[PET-MAD-S 1.6 (machine-learned potential)] SnAgSb2 [Cmmm, orthorhombic] (remark: without LO-TO splitting): highest Γ-point phonon frequency = 140 cm⁻¹
[SevenNet-0 (machine-learned potential)] VNb3Si2C2 [P3m1, trigonal] (remark: without LO-TO splitting): highest Γ-point phonon frequency = 588 cm⁻¹
[DFT (LDA)] Sc3As2S [P-3m1], +1.2% biaxial strain in the (0001) plane (remark: without LO-TO splitting): highest Γ-point phonon frequency = 310 cm⁻¹
[DFT-r2SCAN] PbNi5 [Cmmm, orthorhombic] (remark: without LO-TO splitting): highest Γ-point phonon frequency = 250 cm⁻¹
[DFT-r2SCAN] Mg2CdS2Se [R3m, rhombohedral] (remark: without LO-TO splitting): highest Γ-point phonon frequency = 343 cm⁻¹
[MACE-MPA-0 (machine-learned potential)] ScTiP2 [R-3m] (remark: without LO-TO splitting): highest Γ-point phonon frequency = 362 cm⁻¹
[DFT-r2SCAN] Zn4RhSc [F-43m, cubic], uniaxially strained by +1.2% along [001] (remark: without LO-TO splitting): highest Γ-point phonon frequency = 338 cm⁻¹
[SevenNet-l3i5 (machine-learned potential)] GaZn2AuY [I-4m2, tetragonal] (remark: without LO-TO splitting): highest Γ-point phonon frequency = 235 cm⁻¹